Computed values

compound	symmetry	theory	real permittivity ε′ at 633 nm	imaginary relative permittivity (2nk) at 633 nm
Pu<sub>2</sub>TcAu	P4/mmm, no. 123	DFT (r2SCAN)	-0.96	27
Ag<sub>6</sub>GeO<sub>4</sub>(SeO<sub>4</sub>)	I4<sub>1</sub>/amd, no. 141	DFT (r2SCAN)	6.5	1.1
Fe<sub>7</sub>Rh	Im-3m, no. 229	DFT (r2SCAN)	0.43	21
PdIrTe6	R-3	r2SCAN+rVV10	-8.6	30
VCoRhGe	I-4m2	DFT (r2SCAN)	14	31
ZrBi<sub>3</sub>	Cmcm, no. 63	r2SCAN+rVV10	1.4	30
Sc<sub>6</sub>CO<sub>2</sub>N<sub>2</sub>	C2/m, no. 12	DFT (r2SCAN)	1.3	6.8
Y<sub>2</sub>ScAuC	P4/mmm, no. 123	DFT (r2SCAN)	1.4	13
LaRh<sub>3</sub>Si<sub>2</sub>	Imma, no. 74	DFT (r2SCAN)	4.1	22
La<sub>2</sub>Zn	Pnma, no. 62	DFT (r2SCAN)	-10	27
YMo<sub>2</sub>Al<sub>4</sub>	I4/mmm, no. 139	DFT (r2SCAN)	0.19	18
MgIrIn2	Cmcm	DFT (r2SCAN)	-2.9	14
CaSc<sub>3</sub>Au<sub>4</sub>	R-3m, no. 166	DFT (r2SCAN)	-3.7	6.8
AgAuAl	Cmcm	DFT (r2SCAN)	-12	20
Heusler Ni2MnSb	Fm-3m	DFT (r2SCAN)	5.5	11
BaSrPd<sub>2</sub>Ga<sub>2</sub>	P-3m1, no. 164	DFT (r2SCAN)	-9.6	8.2